Task: estimate the r²SCAN result for the complex formed by a gallium monovacancy and silicon on the gallium site (V_Ga–Si_Ga) in GaN (charge -2, C1 symmetry, local vibrational mode: the highest of 6 found about its light atoms, mainly a stretch of N-Si) (remark: the defect has a further local mode, which wasn't calculated).
Answer: isotope shift of the harmonic wavenumber (³⁰Si in place of ²⁸Si at the defect's Si) -7.5 cm-1 and isotope shift of the harmonic wavenumber (¹⁵N in place of ¹⁴N at an N 1.69 Å from the defect's Si) -22.8 cm-1